DFT results

low quartz (silica), Ge(Si)-As(Si), charge 0, spin 1/2, about C1 symmetry, nucleus: O with 2 Si at 1.60 Å, 4.22 Å from the atom with the most spin by DD-PBE0 on HSE06 geometries (remark: this charge is never the stable one) => ¹⁷O isotropic hyperfine coupling constant -6.20 MHz, ¹⁷O axial hyperfine parameter b with A∥ = a + 2b -1.80 MHz, oxygen-17 quadrupole coupling constant (QCC) -5.15 MHz, Voronoi spin population of the atom 0.010 electrons
alpha-alumina, Nᵢ, charge 0, spin 1/2, about C1 symmetry, nucleus: O with 4 Al at 1.83 to 2.08 Å, 2.35 Å from the atom with the most spin by PBEsol on HSE06 geometries => ¹⁷O isotropic hyperfine coupling constant -15.0 MHz, ¹⁷O axial hyperfine parameter b with A∥ = a + 2b -6.24 MHz, Voronoi spin population of the atom 0.037 electrons
ordered Hf₀.₅Zr₀.₅O₂ [Pc, monoclinic], F(O), polar orthorhombic phase, Hf and Zr in alternate (001) planes, charge 0, spin 1/2, on the O site with 1 Hf and 2 Zr at a mean 2.11 Å, about C1 symmetry, nucleus: O with 2 Zr at 2.01 to 2.21 Å and 1 Hf at 2.09 Å, 2.21 Å from the atom with the most spin by HSE06 => ¹⁷O isotropic hyperfine coupling constant -3.65 MHz, ¹⁷O axial hyperfine parameter b with A∥ = a + 2b -3.75 MHz, oxygen-17 quadrupole coupling constant (QCC) 1.66 MHz, ηQ 0.51, Voronoi spin population of the atom 0.055 electrons, integrated p spin density inside the atomic PAW sphere 0.011 electrons
hafnium oxide [Pca2₁, orthorhombic], N(O), charge +2, spin 1/2, on the O site with 3 Hf at a mean 2.10 Å, about C1 symmetry, nucleus: O with 3 Hf at 2.05 to 2.14 Å, 2.54 Å from the atom with the most spin by DD-PBE0 on HSE06 geometries (remark: the electron may be partly the host's own) => ¹⁷O isotropic hyperfine coupling constant -10.2 MHz, ¹⁷O axial hyperfine parameter b with A∥ = a + 2b -6.05 MHz, oxygen-17 quadrupole coupling constant (QCC) 1.79 MHz, Voronoi spin population of the atom 0.035 electrons
rutile TiO2 [P42/mnm], Al on Ti's site next to a vacancy of O, charge 0, spin 1/2, about C1 symmetry, nucleus: O with 2 Ti at 1.81 to 2.08 Å and 1 Al at 1.86 Å, 2.08 Å from the atom with the most spin by r2SCAN on HSE06 geometries (remark: in a test radical the isotropic part was over 25% off the all-electron value) => ¹⁷O isotropic hyperfine coupling constant 1.09 MHz, ¹⁷O axial hyperfine parameter b with A∥ = a + 2b -0.82 MHz
wurtzite zinc oxide [P6₃mc, hexagonal], Hᵢ-Va(Zn), charge 0, spin 1/2, about C1 symmetry, nucleus: O with 4 Zn at 1.96 to 1.99 Å, 3.03 Å from the atom with the most spin by DD-PBE0 on HSE06 geometries => ¹⁷O isotropic hyperfine coupling constant -2.99 MHz, ¹⁷O axial hyperfine parameter b with A∥ = a + 2b -5.71 MHz, oxygen-17 quadrupole coupling constant (QCC) -0.60 MHz, Voronoi spin population of the atom 0.030 electrons
InGaZnO4 [P2/m], N on O's site next to a vacancy of In, Ga and Zn ordered in rows, charge 0, spin 1, on the In site with 6 O at a mean 2.19 Å and the O site with 1 Ga and 3 In at a mean 2.15 Å, about C1 symmetry, nucleus: O with 1 N at 1.23 Å, part of the defect, 1.23 Å from the atom with the most spin by HSE06 => ¹⁷O isotropic hyperfine coupling constant -35.3 MHz, ¹⁷O axial hyperfine parameter b with A∥ = a + 2b 39.7 MHz, oxygen-17 quadrupole coupling constant (QCC) -5.53 MHz, ηQ 0.10, Voronoi spin population of the atom 0.856 electrons, l = 0 projected spin population in the atom's PAW sphere 0.013 electrons
rutile tin dioxide, Oᵢ, charge +1, spin 1/2, about C1 symmetry, nucleus: O with 3 Sn at 2.05 to 2.11 Å, 2.63 Å from the atom with the most spin by PBEsol on HSE06 geometries => ¹⁷O isotropic hyperfine coupling constant -5.13 MHz, ¹⁷O axial hyperfine parameter b with A∥ = a + 2b -3.65 MHz, oxygen-17 quadrupole coupling constant (QCC) 6.66 MHz, Voronoi spin population of the atom 0.022 electrons
bixbyite In2O3 [Ia-3], interstitial F, charge 0, spin 1/2, about C1 symmetry, nucleus: O with 4 In at 2.14 to 2.23 Å, 2.67 Å from the atom with the most spin by r2SCAN on HSE06 geometries (remark: in a test radical the isotropic part was over 25% off the all-electron value) => ¹⁷O isotropic hyperfine coupling constant -15.0 MHz, ¹⁷O axial hyperfine parameter b with A∥ = a + 2b -14.6 MHz
monoclinic ZrO2 [P21/c], interstitial O next to interstitial O, charge +1, spin 1/2, about C1 symmetry, nucleus: O with 1 O at 1.36 Å and 3 Zr at 2.20 to 2.39 Å, 1.36 Å from the atom with the most spin by r2SCAN on HSE06 geometries (remark: in a test radical the isotropic part was over 25% off the all-electron value) => ¹⁷O isotropic hyperfine coupling constant -24.9 MHz, ¹⁷O axial hyperfine parameter b with A∥ = a + 2b -31.1 MHz
β-Ga2O3 [C2/m], interstitial O next to interstitial O, charge +1, spin 1/2, about C1 symmetry, nucleus: O with 1 O at 1.31 Å and 2 Ga at 2.03 to 2.08 Å, 1.31 Å from the atom with the most spin by HSE06 (remark: this charge is never the stable one) => ¹⁷O isotropic hyperfine coupling constant -42.5 MHz, ¹⁷O axial hyperfine parameter b with A∥ = a + 2b -73.1 MHz, oxygen-17 quadrupole coupling constant (QCC) -13.1 MHz, ηQ 0.60, Voronoi spin population of the atom 0.396 electrons, l = 0 projected spin population in the atom's PAW sphere 0.007 electrons
4H-SiC [P63mc], interstitial N next to interstitial O, 4H polytype, charge +2, spin 1/2, about Cs symmetry, nucleus: O with 1 C at 1.43 Å and 2 Si at 1.71 to 1.74 Å, part of the defect, 2.11 Å from the atom with the most spin by HSE06 => ¹⁷O isotropic hyperfine coupling constant -0.59 MHz, ¹⁷O axial hyperfine parameter b with A∥ = a + 2b -2.11 MHz, oxygen-17 quadrupole coupling constant (QCC) 8.88 MHz, ηQ 0.74, Voronoi spin population of the atom 0.013 electrons, integrated p spin density inside the atomic PAW sphere 0.009 electrons
zircon-type hafnium silicate, P(Si), charge -2, spin 1/2, about C1 symmetry, nucleus: O with 1 P at 1.68 Å and 2 Hf at 2.09 to 2.19 Å, 1.68 Å from the atom with the most spin by r2SCAN on HSE06 geometries (remark: this charge is never the stable one; in a test radical the isotropic part was over 25% off the all-electron value) => ¹⁷O isotropic hyperfine coupling constant -64.2 MHz, ¹⁷O axial hyperfine parameter b with A∥ = a + 2b -17.4 MHz
zircon (ZrSiO₄), Va(Zr), charge +1, spin 1/2, about C1 symmetry, nucleus: O with 1 Si at 1.63 Å and 2 Zr at 2.11 to 2.32 Å, 2.77 Å from the atom with the most spin by PBEsol on HSE06 geometries (remark: the state is in doubt) => ¹⁷O isotropic hyperfine coupling constant -3.75 MHz, ¹⁷O axial hyperfine parameter b with A∥ = a + 2b -6.98 MHz, Voronoi spin population of the atom 0.042 electrons
rutile GeO2 [P42/mnm], vacancy of Ge next to interstitial H, charge -2, spin 1/2, about Cs symmetry, nucleus: O with 2 Ge at 1.91 to 1.92 Å, with the most spin by r2SCAN on HSE06 geometries (remark: in a test radical the isotropic part was over 25% off the all-electron value) => ¹⁷O isotropic hyperfine coupling constant -93.8 MHz, ¹⁷O axial hyperfine parameter b with A∥ = a + 2b -117 MHz
diamond cubic silicon, Oᵢ-Hᵢ, charge 0, spin 1/2, about Cs symmetry, nucleus: O with 2 Si at 1.62 to 1.65 Å, part of the defect, 2.99 Å from the atom with the most spin by DD-PBE0 on HSE06 geometries (remark: this charge is never the stable one; probably depends on the cell's size) => ¹⁷O isotropic hyperfine coupling constant -8.14 MHz, ¹⁷O axial hyperfine parameter b with A∥ = a + 2b -0.10 MHz, oxygen-17 quadrupole coupling constant (QCC) -4.52 MHz, Voronoi spin population of the atom 0.013 electrons